Calculated properties

| formula | space group | system | method | remark | defect formation energy [eV] |
|---|---|---|---|---|---|
| Ca$_{2}$LaFeO$_{6}$ (calcium lanthanum iron oxide) | R$\bar{3}$ | neutral Ca vacancy, 40-atom cell, from the pure elements | GGA-PBEsol | not the ground state | 8.01 |
| Zr5Ge2Sb | Fmmm | neutral Zr interstitial, 32-atom cell, from the pure elements | PET-MAD-S 1.6 (machine-learned potential) | - | 4.21 |
| Ca$_{2}$Rh$_{3}$AlSi$_{4}$ (calcium rhodium aluminum silicide) | P$\bar{4}$m2 | neutral antisite Rh on the Ca sublattice, 30-atom cell, from the pure elements | SevenNet-0 (machine-learned potential) | - | 1.73 |
| Ga$_{3}$AlNP$_{3}$ | P3m1 | neutral native Ga interstitial, 32-atom cell, from the pure elements | r²SCAN | - | 2.08 |